Q: What does SOGGA11 give for Chevrel-phase UMo6S8 ((10-10) biaxial strain, ε = +3%)?
A: The net moment is 0.13 μB/atom.

Task: estimate the LAK result for Na2SiAsP (#46).
Answer: mean electron mass 0.66 m_e

Q: What does optB88-vdW give for Sn6H16O4P2 (#2) (+1.5% biaxial strain in (100), no Poisson relaxation)?
A: The mean electron mass is 0.57 m_e.

Task: estimate the DD-PBE0 result for C6H18N8O6Te2 (#2).
Answer: computed smallest direct gap 4.372 eV